Simulation summary

r²SCAN run on Ti3MnCo4 (space group No. 166) finished: D(EF) = 0.40 per eV per atom
r²SCAN run on Pd4Cu3Zn (space group No. 139) finished: D(EF) = 0.23 per eV per atom